amorphous-phase ZrF4, reaction Zr(C2H5)2* + F* + Zn(C2H5)2(g) → Zr(C2H5)3* + ZnF(C2H5)(g) at a top Zr atom (originally bonded to 6 F), surface area of 1.39 nm² per cell by RPBE//r²SCAN+rVV10 (remark: not checked against measurements; one site of one small amorphous model) => ΔE of ligand uptake 2.16 eV